Within r2SCAN+rVV10, the reaction RuO4 → RuO3* + O* at a full inhibitor layer of benzaldehyde (bound by benzaldehyde → benzaldehyde*; 2.2 per nm²), less one molecule per cell, on TiN(100) (clean surface) (in-plane cell area 1.78 nm²) (remark: not checked against measurements; from a constrained structure, not a true saddle; its electronic state is in doubt) is found to have an apparent barrier (transition state vs. separated reactants) of -7.09 eV and a transition-state destabilization by the inhibitor (positive if raised), inhibited minus uninhibited surface at their respective best sites of -0.10 eV.

Within transition-state theory on optB88-vdW//r2SCAN+rVV10, the reaction [C2H3O2]* + RuCpEt(CO)2 → [C2H3O2]Ru(C5H5)Et(CO)* + CO (RuCpEt(CO)2 = dicarbonyl(cyclopentadienyl)(ethyl)ruthenium) at a full inhibitor layer of acetic acid (bound by AcOH + OH* → C2H3O2* + H2O; 3.4 per nm²) on amorphous SiO2 surface bearing 4.1 OH groups per nm² (supercell area 1.45 nm², p_gas = 10 Pa) (remark: not checked against measurements; an unconfirmed saddle; one patch of a glass that a learned potential made; the slab has a lower form; with estimated vibrations) is found to have a log10 of net reaction events per site per second at 150 °C, disregarding competing reactions of -18.7, a log10 of net reaction events per site per second at 250 °C, disregarding competing reactions of -15.4 and a log10 of net reaction events per site per second at 350 °C, disregarding competing reactions of -13.1.

Within transition-state theory on optB88-vdW//r2SCAN+rVV10, the reaction O-H* + Hf(NMe2)4 → O-Hf(NMe2)3* + HNMe2 (Hf(NMe2)4 = tetrakis(dimethylamido)hafnium) at a full inhibitor layer of 1-octanethiol (bound by OctSH + OH* → C8H17S* + H2O; 4.2 per nm²) on amorphous HfO2 surface bearing 6.7 OH groups per nm² (supercell area 1.19 nm², p_gas = 10 Pa) (remark: not checked against measurements; from a constrained structure, not a true saddle; one patch of a glass that a learned potential made; the final products' energy is unknown; with estimated vibrations) is found to have a log10 of net reaction events per site per second at 150 °C, disregarding competing reactions of -60.5, a log10 of net reaction events per site per second at 250 °C, disregarding competing reactions of -49.9 and a log10 of net reaction events per site per second at 350 °C, disregarding competing reactions of -42.8.

The reaction HfCp(NMe2)3 → Hf(C5H5)(NMe2)2* + NMe2* (HfCp(NMe2)3 = (cyclopentadienyl)tris(dimethylamido)hafnium) at a full inhibitor layer of (dimethylamino)dimethyl(octyl)silane (bound by SiMe2(nOct)(NMe2) → SiC11H26N* + CH3*; 1.3 per nm²) on bare W(110) slab (supercell area 1.48 nm², p_gas = 10 Pa) was studied in transition-state theory on rev-vdW-DF2//r2SCAN+rVV10 (remark: not checked against measurements; an unconfirmed saddle; the inhibitors move aside, over an unknown barrier; the product can fall back, so it assumes a further step that takes 1 s; with estimated vibrations), where its log10 of net reaction events per site per second at 150 °C, disregarding competing reactions equals -28.2, its log10 of net reaction events per site per second at 250 °C, disregarding competing reactions equals -26.7 and its log10 of net reaction events per site per second at 350 °C, disregarding competing reactions equals -25.6.